Computed values

Calculations on Ag_Al in C16 copper dialuminide with DFT-PBEsol (remark: not checked against measurements) yield a ΔE^f (hydrostatic, ΔV/V0 = -1.5%) of 10 meV, a ΔE^f (hydrostatic, ΔV/V0 = +1.5%) of -9 meV, a ΔEf at -2% biaxial strain in the (001) plane of 84 meV, a ΔEf at +2% biaxial strain in the (001) plane of -116 meV, a ΔEf at -1% strain under uniaxial stress along [100] of 14 meV and a ΔEf at +1% strain under uniaxial stress along [100] of -19 meV.

With DFT-HSE06, we obtain for O_i-Si_Ga in beta-gallium sesquioxide (most stable configuration of each charge state) (remark: not checked against measurements) a ΔE_form at ε_vol = -1.5% (hydrostatic), q = -1, EF at VBM of 104 meV, a ΔE_form at ε_vol = +1.5% (hydrostatic), q = -1, EF at VBM of -106 meV, an E_form(ε_biax = +2%) − E_form(ε_biax = 0), (001) plane, q = -1, EF = EV of -309 meV, a formation energy relative to the unstrained crystal at -1% strain under [100] uniaxial stress, charge -1, Fermi energy at the valence band edge of 2 meV and a formation energy relative to the unstrained crystal at +1% strain under [100] uniaxial stress, charge -1, Fermi energy at the valence band edge of -4 meV.

With DFT-HSE06, we obtain for C on Si's site next to interstitial H in 3C-SiC [F-43m] (in its lowest form at each charge) (remark: not checked against measurements) a change in defect formation energy at -1.5% volumetric strain under hydrostatic deformation, charge state 0 of -71 meV, a change in defect formation energy at +1.5% volumetric strain under hydrostatic deformation, charge state 0 of 66 meV, a ΔEf at -2% biaxial strain in the (001) plane, lowest-energy defect orientation, q = 0 of -138 meV, a ΔEf at +2% biaxial strain in the (001) plane, lowest-energy defect orientation, q = 0 of 105 meV, a formation energy at -1% strain under [110] uniaxial stress relative to the unstrained crystal, charge state 0, energetically most favourable orientation of -118 meV and a formation energy at +1% strain under [110] uniaxial stress relative to the unstrained crystal, charge state 0, energetically most favourable orientation of -56 meV.

With RPBE, we obtain for V_Fe in α-elemental iron (remark: this method missed its lab check) a ΔE^f (hydrostatic, ΔV/V0 = -1.5%) of -36 meV, a ΔE^f (hydrostatic, ΔV/V0 = +1.5%) of 15 meV, a ΔEf at -2% biaxial strain in the (110) plane of -93 meV, a ΔEf at +2% biaxial strain in the (110) plane of -12 meV, a ΔEf at -1% strain under uniaxial stress along [100] of -9 meV and a ΔEf at +1% strain under uniaxial stress along [100] of 2 meV.

Calculations on Si_As in gallium monoarsenide (most stable configuration of each charge state) with DFT-HSE06 yield a ΔE_form at ε_vol = -1.5% (hydrostatic), q = -1, EF at VBM of -5 meV, a ΔE_form at ε_vol = +1.5% (hydrostatic), q = -1, EF at VBM of 3 meV, an E_form(ε_biax = -2%) − E_form(ε_biax = 0), (001) plane, q = -1, EF = EV of -90 meV, an E_form(ε_biax = +2%) − E_form(ε_biax = 0), (001) plane, q = -1, EF = EV of -134 meV, a formation energy relative to the unstrained crystal at -1% strain under [110] uniaxial stress, charge -1, Fermi energy at the valence band edge of -61 meV and a formation energy relative to the unstrained crystal at +1% strain under [110] uniaxial stress, charge -1, Fermi energy at the valence band edge of -33 meV.

Calculations on Co_Al in aluminium nitride (most stable configuration of each charge state) with DFT-HSE06 (remark: not checked against measurements) yield a ΔE_form at ε_vol = -1.5% (hydrostatic), q = -1, EF at VBM of 83 meV, a ΔE_form at ε_vol = +1.5% (hydrostatic), q = -1, EF at VBM of -83 meV, an E_form(ε_biax = -2%) − E_form(ε_biax = 0), (001) plane, q = -1, EF = EV of 335 meV, an E_form(ε_biax = +2%) − E_form(ε_biax = 0), (001) plane, q = -1, EF = EV of -371 meV, a formation enthalpy change of the defect in charge state -1 with uniaxial loading along [100] to -1% strain, preferred orientation, Fermi energy at the valence-band edge of 65 meV and a formation enthalpy change of the defect in charge state -1 with uniaxial loading along [100] to +1% strain, preferred orientation, Fermi energy at the valence-band edge of -68 meV.

With DFT-HSE06, we obtain for N_i-H_i in gallium mononitride (most stable configuration of each charge state) (remark: the pair may not be bound; not checked against measurements) a ΔE_form at ε_vol = -1.5% (hydrostatic), q = +2, EF at VBM of 299 meV, a ΔE_form at ε_vol = +1.5% (hydrostatic), q = +2, EF at VBM of -292 meV, an E_form(ε_biax = +2%) − E_form(ε_biax = 0), (001) plane, q = +2, EF = EV of -536 meV and a formation enthalpy change of the defect in charge state +2 with uniaxial loading along [100] to +1% strain, preferred orientation, Fermi energy at the valence-band edge of -123 meV.

With DFT-HSE06, we obtain for F_i-Al_Ga in indium gallium zinc oxide [P2/m] (no cation disorder, lowest-energy defect geometry at each charge) (remark: the supercell may bias an open shell's anisotropy; not checked against measurements) a change in defect formation energy at -1.5% volumetric strain under hydrostatic deformation, charge state 0 of 109 meV, a change in defect formation energy at +1.5% volumetric strain under hydrostatic deformation, charge state 0 of -113 meV, a formation enthalpy change of the defect in charge state 0 with -2% equibiaxial strain in the (001) plane of 391 meV, a formation enthalpy change of the defect in charge state 0 with +2% equibiaxial strain in the (001) plane of -371 meV, a ΔE^f (q = 0, σ ∥ [100], ε = -1%) of 57 meV and a ΔE^f (q = 0, σ ∥ [100], ε = +1%) of -54 meV.